When beta-yttrium disilicate is calculated with r2SCAN meta-GGA, the shortest distance from Y to its first shell of neighbours is 2.247 Å and the longest distance from Y to its first shell of neighbours is 2.316 Å.